According to r2SCAN+rVV10, the (001) surface of Li2MgSnSe4 in I-42m has a surface energy of 0.50 J/m2.
According to r2SCAN+U, Ce3P4O16 in P3221, no. 154 (ISPIN = 1) has a density of 3.62 g/cm³.
At the DFT (r2SCAN) level, WZr3C4 in Cmmm, no. 65 shows a shear modulus of 195 GPa and a Young's modulus of 471 GPa.
According to DFT (r2SCAN), MoIn2O6 in P321, no. 150 has a formation energy of -1.92 eV/atom.
At the DFT (r2SCAN) level, Co2RuAl3 in P-3m1 shows a net magnetic moment of 0.00 μB/atom.
According to DFT (r2SCAN), Sn2RuSc3Ca2 in P4/mmm, no. 123 has a shear modulus of 37 GPa and a Young's modulus of 91 GPa.
At the DFT (r2SCAN) level, LaPdSe in P4/nmm shows a net magnetic moment of 0.00 μB/atom.
According to hybrid DFT (HSE06), MgCO3 in Cmcm, no. 63 has a computed least direct gap of 6.73 eV.